DFT results

Q: What does rVV10 give for Bi on the Se site (site 1 of 9) in Hf₃Zr₂SSe₉ (P3m1) (sublattice concentration 1/36) (remark: doubtful: the moment doesn't fit the electron count, so bands are partly filled on this k-mesh)?
A: The calculated HOMO-LUMO energy gap ΔEHL is 0.000 eV.

Task: estimate the PBEsol result for Ge on the P site (8-fold site) in cesium zinc phosphide CsZn₄P₃ (P4/mmm) (sublattice concentration 1/12).
Answer: calculated HOMO-LUMO energy gap ΔEHL 0.000 eV

Task: estimate the r2SCAN+D3(BJ) result for In₃Ga₅TeSe₇ (P3m1).
Answer: calculated HOMO-LUMO energy gap ΔEHL 0.137 eV

Q: What does rVV10 give for P on the Se site in Sb₂Se₂Te (R-3m) (sublattice concentration 1/14)?
A: The calculated HOMO-LUMO energy gap ΔEHL is 0.000 eV.